reaction RhCp(CO)2* + O* → Rh(CO)2* + cyclo[CH(O)CHCHCHCH]* on Rh(211) precovered with 7.9 O per nm², cell cross-section 1.78 nm^2
functional: rev-vdW-DF2
remark: the layer rearranges into a higher form than its reference, and a lower one may exist
length of the breaking Rh-C bond in the transition state: 2.80 angstrom
C···O distance in the TS geometry (bond making): 1.87 angstrom
imaginary frequency of the transition state (magnitude, rigid slab): 434 cm⁻¹
total net Bader charge of the adsorbed species in the TS geometry: -0.67 e
ZPE(TS) − ZPE(reactant state): 0.00 eV